When Ca2TiSnO6 (space group P4/mmm) is calculated with DFT (PBE), the E_form is -2.58 eV/atom. When CeTi2Ga2Sb (space group P4mm) is calculated with DFT (PBEsol), the magnetization M is 0.13 μB per atom. We ran PBE0@PBE on CaCN2 (space group R-3m) and found that its theoretical lowest direct bandgap is 6.416 eV. We ran PET-MAD-S 1.6 (machine-learned potential) on Cr4GaAlC2 (space group P-6m2) ((0001) biaxial strain, ε_∥ = +1%, ε_⊥ = 0) and found that its total energy per atom referenced to zero strain is 3.189 meV/atom and its mean in-plane normal stress in the tension-positive convention is 4.472 GPa. When InTiCN (space group P4/mmm) is calculated with AM05, the E_form is -0.01 eV/atom. We ran PBE+D3(BJ) on CdSnZn2O4 (space group Imm2) and found that its theoretical lowest direct bandgap is 1.082 eV. When GaAlN2 (space group R3m) (with the lattice vectors of InAlN2) is calculated with DFT (PBE), the Voigt–Reuss–Hill shear modulus is 90.81 GPa, the E_VRH is 198.2 GPa, the elastic stiffness coefficient c11 is 225.5 GPa, the elastic stiffness coefficient c12 is 25.14 GPa and the elastic stiffness coefficient c13 is 3.30 GPa. We ran DFT (PBE) on CsTmCoS3 (space group Cmcm) and found that its E_form is -1.56 eV/atom. As measured, AcCl3 (P63/m) has a density of 4.81 g/cm³ and a = 7.64, c = 4.56 Å (hexagonal). We ran r2SCAN meta-GGA on AcCl3 (space group P63/m) and found that its density is 4.709 g/cc, its average nearest-neighbor distance ⟨d_NN⟩ is 3.040 Å, its unit-cell edge length a is 7.710 Å, its lattice parameter c is 4.567 Å and its avg. NN distance at the Cl site (3 neighbors) is 3.049 Å. When Sc2Ti2O7 (space group C2/m) (biaxial ε_∥ = +0.75%, (010) plane) is calculated with DFT (PBEsol), the total energy per atom referenced to zero strain is 0.881 meV/atom and the mean in-plane normal stress in the tension-positive convention is 1.603 GPa. We ran DFT (PBE) on NiCu2 (space group I4/mmm) (+1.6% biaxial strain in the (001) plane, other dimensions held) and found that its mean magnitude of the group velocity on the Fermi surface is 4.291 10⁵ m/s, its total energy per atom referenced to zero strain is 5.562 meV/atom and its mean in-plane normal stress in the tension-positive convention is 4.849 GPa. We ran r2SCAN meta-GGA on Ga4PAs3 (space group Amm2) (biaxial ε_∥ = -1.5%, (001) plane) and found that its min. optical phonon freq. at Γ (imag. as negative) is 62.72 cm^-1. We ran SevenNet-l3i5 (machine-learned potential) on V2HfCN2 (space group P3m1) (remark: without LO-TO splitting) and found that its top zone-centre optical mode is 736 cm^-1. When perovskite-type RbNbO3 (space group Amm2) is calculated with r2SCAN meta-GGA, the E_form is -2.75 eV/atom. When TaNiGe2 (space group I4/mmm) is calculated with DFT (PBEsol), the density is 10.97 g/cc, the average nearest-neighbor distance ⟨d_NN⟩ is 2.651 Å, the unit-cell edge length a is 3.749 Å, the lattice parameter c is 8.286 Å and the avg. NN distance at the Ge site (12 neighbors) is 2.746 Å. We ran revTPSS on Ag and found that its density of states within about 0.2 eV of the Fermi energy is 0.262 states/eV per atom and its mean magnitude of the group velocity on the Fermi surface is 14.22 10⁵ m/s.